DFT results

Compound & System & Functional & Remark & Silicon–oxygen bond length [Å] & Silicon–carbon bond length [Å] & Silicon–oxygen bond distance to the adsorbate [Å] \\
\hline
amorphous SiO₂ with 4.1 Si-CH₃ groups/nm² & surface Si atom (bonded to 2 O and C, and to O of the adsorbate; 1.8 Å below the adsorbate-free surface's top heavy atom) beside reacted tBuCOOH (turned into C6H13O2 (with CH3 from the slab, on Si)), surface concentration Γ = 0.69 nm⁻² & r2SCAN+rVV10 & one small patch, and a learned potential made the glass; other products may be lower & 1.64 & 1.82 & 1.63 \\